First-principles data

A substitutional silver impurity at the tin site in barium calcium tin selenide (Ba<sub>2</sub>CaSnSe<sub>4</sub>) [P2/m] (1/4 substitution) was studied in DFT (r2SCAN) (remark: doubtful), where its total magnetic moment per cell equals 1 Bohr magnetons.
A (010) slab of Cd<sub>3</sub>HgSeTe<sub>3</sub> [Cm] (slab thickness = 4.5 Å) was studied in DFT (PBEsol), where its calculated VBM–CBM gap equals 1.7 eV.
Within HSE12s, a substitutional calcium impurity at the magnesium site in intermetallic SrMg<sub>2</sub>Rh<sub>2</sub> [I4/mmm] (with 25% calcium) is found to have an electronic density of states near the Fermi level (within about 0.4 eV) of 0.316 states/eV per atom.
Within DFT (r2SCAN), a slab cut parallel to the (0001) plane of hafnium selenide (Hf<sub>2</sub>Se) (approximately 12 Å thick, with Sn on the outermost Hf sites) (remark: doubtful) is found to have a vacuum work function of 3.2 eV.
Within DFT (PBEsol), a substitutional boron impurity at the silicon site in Cs<sub>2</sub>SiF<sub>6</sub> [Fm-3m] (1/4 substitution) is found to have a calculated largest eigenvalue gap in the neighborhood of the Fermi level of 6.663 eV and a calculated HOMO-LUMO energy gap ΔE<sub>HL</sub> of 0.000 eV.
Within DFT (r2SCAN), a neutral nickel vacancy (next to 5 Ge, 4 Ni and 4 Pd) in palladium nickel germanide (Pd<sub>3</sub>Ni<sub>5</sub>Ge<sub>4</sub>) [Pm] (simulation box of 24 atoms) is found to have an electronic density of states near the Fermi level (within about 0.4 eV) of 0.489 states/eV per atom.
Within HISS, a substitutional phosphorus impurity at the nitrogen site (site 5 of 7) in hafnium zirconium titanium nitride (Hf<sub>3</sub>Zr<sub>3</sub>TiN<sub>7</sub>) [I4mm] (with 7.14% phosphorus) is found to have an electronic density of states near the Fermi level (within about 0.4 eV) of 0.288 states/eV per atom.
A (001) slab of intermetallic Fe<sub>2</sub>Ir [C2/m] (slab thickness = 5.8 Å) was studied in DFT (PBEsol), where its net magnetization equals 1.7 μB per atom.
Within BEEF-vdW, a neutral Al vacancy (next to 4 Cu and 4 Ni) in Ni3CuAl4 [Pmmm] (32-atom cell) is found to have an electronic density of states near the Fermi level (within about 0.4 eV) of 0.370 states/eV per atom.
rubidium manganese vanadium bromide (RbMnVBr<sub>6</sub>) [P312] was studied in DFT (r2SCAN), where its net magnetization equals 0.8 μB per atom.
A substitutional gold impurity at the cobalt site in intermetallic Co<sub>2</sub>NiAg [I4/mmm] (1/18 substitution) was studied in DFT (PBEsol), where its electronic density of states near the Fermi level (within about 0.4 eV) equals 1.249 states/eV per atom, its spin polarisation in the vicinity of the Fermi level equals -73.50 %, its total magnetic moment per cell equals 34.03 Bohr magnetons and its max. atomic spin moment m<sub>s</sub> equals 1.761 Bohr magnetons.
A neutral Cu-on-Ag antisite (site 2 of 4) in Ag7Cu2 [C2/m] (27-atom cell, Cu-rich) was studied in PET-OMAD-S (machine-learned potential), where its energy of formation equals 0.3 eV.
A neutral Ta vacancy in Hf2Ta2C3N [Pmmm] (32-atom cell) was studied in DFT (r2SCAN), where its electronic density of states near the Fermi level (within about 0.4 eV) equals 0.206 states/eV per atom.
A neutral iridium vacancy (site 1 of 3) in intermetallic Hf<sub>2</sub>Ir<sub>5</sub>Pt [Pbam] (pure-element reservoirs, 32-atom supercell) was studied in DFT (r2SCAN), where its energy of formation equals 2.9 eV.
Within DFT (r2SCAN), a neutral magnesium vacancy in barium magnesium platinum silicide (BaMg<sub>2</sub>PtSi) [I4mm] (simulation box of 25 atoms) (remark: doubtful: the average over energy may be far from the value at the Fermi level itself, and can even change the other way) is found to have an electronic density of states near the Fermi level (within about 0.4 eV) of 0.468 states/eV per atom.
Within DFT (PBEsol), La<sub>4</sub>NiPt<sub>5</sub>Mn<sub>2</sub>Si<sub>8</sub> [Fmm2] is found to have an electronic density of states near the Fermi level (within about 0.4 eV) of 0.534 states/eV per atom, a spin polarisation in the vicinity of the Fermi level of 2.16 %, a max. atomic spin moment m<sub>s</sub> of 2.719 Bohr magnetons and a La<sub>2</sub>Ni<sub>3</sub>MnSi<sub>4</sub>–La<sub>2</sub>Pt<sub>3</sub>MnSi<sub>4</sub> mixing energy (P-4m2 endmembers as reference) of -8.565 meV per atom.
intermetallic VMoPt<sub>14</sub> [P4/mmm] was studied in hybrid DFT (HSE06), where its electronic density of states near the Fermi level (within about 0.4 eV) equals 0.700 states/eV per atom, its spin polarisation in the vicinity of the Fermi level equals 7.88 % and its max. atomic spin moment m<sub>s</sub> equals 1.899 Bohr magnetons.
ThAsS [P4/nmm] was studied in DFT (PBEsol), where its formation energy from the elements equals -1.6 eV atom⁻¹.
Within DFT (r2SCAN), a neutral Br vacancy (4-fold site) in Na2HgBr4 [Cmmm] (28-atom cell) is found to have a mean outward relaxation of the nearest neighbours around the defect of 0.209 angstrom and a max. displacement of host atoms of 0.324 angstrom.
Within r²SCAN+rVV10, Y substituting for Ba in BaOsF6 [R-3m] (1 in 4) is found to have a total magnetic moment per cell of 7 Bohr magnetons and a max. atomic spin moment m<sub>s</sub> of 1.140 Bohr magnetons.
Au substituting for Mo in MoAl5 [R-3c] (1 in 8) was studied in PET-OMat-S (machine-learned potential), where its substitution energy equals 1.8 eV.
Within DFT (r2SCAN), a 2D sheet of MnGeSe<sub>4</sub> [P2/m] (1 layer thick) (remark: doubtful) is found to have a vacuum work function of 5.7 eV.
intermetallic Ir<sub>2</sub>Pt<sub>2</sub>Cu<sub>3</sub> [P-1] was studied in DFT (r2SCAN), where its electronic density of states near the Fermi level (within about 0.4 eV) equals 0.842 states/eV per atom.
Within hybrid DFT (HSE06), a substitutional arsenic impurity at the sulfur site (site 5 of 5) in MgZn<sub>7</sub>S<sub>5</sub>Se<sub>3</sub> [P3m1] (1/15 substitution) (remark: doubtful: the run may have ended in a false, metastable or unconverged electronic or spin state) is found to have a calculated largest eigenvalue gap in the neighborhood of the Fermi level of 2.435 eV.